First-principles data

Compound, System, Theory, Remark, "Energy difference from the polar Pca2_1 phase, E − E(Pca2_1) [meV per formula unit]"
tetragonal (P42/nmc) phase of HfO2 with cation-site Al on 6.25% of cation sites and anion-site F on 3.12% of anion sites, "unstressed, disorder represented by a single Hf30Al2O62F2 quasirandom cell", HSE06 on r2SCAN+rVV10 geometries, the same calculation in r2SCAN+rVV10 missed its lab check, 36.0
antipolar orthorhombic Pbca ZrO2 with a neodymium cation fraction of 6.25% and a compensating oxygen-vacancy concentration of 1.56% of O sites, "unstressed, disorder represented by a single Zr30Nd2O63 quasirandom cell", LDA, not checked against measurements, -7.1
"P21/c Hf0.5Zr0.5O2 with 18.8% of the cations replaced by Ga, charge-balanced by O vacancies at 4.69% site concentration", "unstressed, disorder represented by a single Hf13Zr13Ga6O61 quasirandom cell", r2SCAN+rVV10, not checked against measurements, -64.1
monoclinic (P21/c) Hf0.5Zr0.5O2 where Y and Ti occupy 6.25% and 3.12% of the cation sites and compensating vacancies occupy 1.56% of the O sites, "unstressed, disorder represented by a single Zr15Hf14Y2TiO63 quasirandom cell", r²SCAN, not checked against measurements, -50.3
monoclinic (P21/c) Hf0.5Zr0.5O2 with Ba on 9.38% of the cation sites and compensating vacancies on 4.69% of the O sites, "stress-free, one quasi-random Zr15Hf14Ba3O61 cell", r2SCAN+rVV10, not checked against measurements; a more distorted form of the stress-free polar phase is lower, -21.7
"monoclinic P21/c Hf0.5Zr0.5O2 with 6.25% Y substitution on the cation sublattice and, on the O sublattice, 1.56% charge-compensating plus 3.12% uncompensated vacancies", "unstressed, disorder represented by a single Hf15Zr15Y2O61 quasirandom cell", LDA, not checked against measurements; an electronic state is unsure, -22.1
antipolar orthorhombic Pbca HfO2 with an indium cation fraction of 12.5% and a compensating oxygen-vacancy concentration of 3.12% of O sites, "unstressed, disorder represented by a single Hf28In4O62 quasirandom cell", r²SCAN, not checked against measurements, -11.2
antipolar Pbca ZrO2 co-doped with 6.25% Al and 6.25% Ga on the cation sublattice and charge-compensated by 3.12% vacancies on the O sublattice, "unstressed, disorder represented by a single Zr28Al2Ga2O62 quasirandom cell", r²SCAN, not checked against measurements; the polar phase is strongly distorted, 34.3